Computed values

When an Os-for-Si substitution (Os_Si) in β-Si3N4 (spin magnetic moments of 2 and 1 μB in charge states -4 and -5, respectively, metastable in charge state -5) is calculated with hybrid DFT (HSE06) (remark: one charge is never the lowest (negative U); the spin is unsure; an unsure charge correction; such energies were too low in their lab check), the vertical photoionization energy (electron release from charge -5) is 1.41 eV and the vertical emission energy if radiative (hole capture at charge -5) is 4.36 eV.
We ran HISS on interstitial H next to interstitial H in monoclinic HfO2 (P21/c) (net spin 0 μB at charge +2 and 1 μB at charge +1) (remark: one charge is never the lowest (negative U); the pair isn't bound at some charges; such values missed their lab check) and found that its vertical photoionization energy (electron release from charge +1) is 1.61 eV.
We ran DD-r²SCAN on a P-for-Si substitution (P_Si) in hafnon (HfSiO4) (total magnetization (μB): 1 for q = -4, 0 for q = -5) (remark: it has rearranged away from the named sites; one charge is never the lowest (negative U); an unsure charge correction; such values missed their lab check) and found that its vertical photoionization energy (electron release from charge -5) is 3.23 eV and its vertical emission energy if radiative (hole capture at charge -5) is 5.36 eV.
We ran DFT (r2SCAN) on a F-for-C substitution neighboring the Si vacancy (F_C–V_Si) in 4H-SiC (P63mc) (h site of C, k site of Si, net magnetization 0 μB in the -1 charge state and 1 μB in the -2 charge state, -2 charge state in a metastable structure) (remark: a lower electronic state was found; such energies were too low in their lab check) and found that its vertical photoionization energy (electron release from charge -2) is 0.92 eV and its vertical emission energy if radiative (hole capture at charge -2) is 1.69 eV.
When a Li-for-Zn substitution neighboring the O vacancy (Li_Zn–V_O) in ZnGaInO4 (P2/m) (cations ordered, O site, first shell of 3 In + 1 Zn with mean distance 2.12 Å, m_tot = 0 μB at q = +1 and 1 μB at q = 0, metastable (not lowest-energy) state at q = +1) is calculated with DFT (r2SCAN) (remark: one charge is never the lowest (negative U); one charge would lose its carrier to a band; such energies were too low in their lab check), the vertical photoionization energy (electron release from charge 0) is 0.86 eV and the vertical emission energy if radiative (hole capture at charge 0) is 0.93 eV.
We ran DD-r²SCAN on interstitial B in diamond cubic Si (Fd-3m) (net spin 0 μB at charge +1 and 1 μB at charge 0) (remark: one charge is never the lowest (negative U); such values missed their lab check) and found that its vertical photoionization energy (electron release from charge 0) is 0.94 eV and its vertical emission energy if radiative (hole capture at charge 0) is 0.21 eV.
When C at an interstitial site (C_i) in beta-Ga2O3 (C2/m) (total magnetization (μB): 0 for q = +2, 1 for q = +1) is calculated with hybrid DFT (HSE06) (remark: one charge is never the lowest (negative U); such energies were too low in their lab check), the vertical photoionization energy (electron release from charge +1) is 1.93 eV.
We ran hybrid DFT (HSE06) on an As-for-Ga substitution (As_Ga) in wurtzite GaN (P63mc) (total magnetization (μB): 0 for q = +2, 1 for q = +1) (remark: one charge is never the lowest (negative U); such energies were too low in their lab check) and found that its vertical photoionization energy (electron release from charge +1) is 1.65 eV and its vertical emission energy if radiative (hole capture at charge +1) is 1.56 eV.